Simulation summary

| Crystal | System | Method | Remark | Result |
|---|---|---|---|---|
| clean (111) surface of Cu2O | O atom (bonded to H and C; donating 2 H bonds to O) of intact adsorbed acetylacetone (enol), surface concentration Γ = 0.81 nm⁻² | r2SCAN ΔSCF on r2SCAN+rVV10 geometries | not checked against measurements; another termination may be more stable; the surface is metastable, as it has a lower form; includes a rearrangement of the slab | initial-state part of the O 1s shift (relative to O bonded to H and C in gaseous Hacac) 1.58 eV |
| bare (-111) surface of monoclinic HfO2 | O atom (bonded to C; one of 3 alike) of intact adsorbed dicobalt hexacarbonyl tert-butylacetylene, surface concentration Γ = 0.76 nm⁻² | r2SCAN ΔSCF on r2SCAN+rVV10 geometries | not checked against measurements; at best metastable, as a reacted form is lower | initial-state part of the O 1s shift (relative to O bonded to C in gaseous CCTBA) -0.13 eV |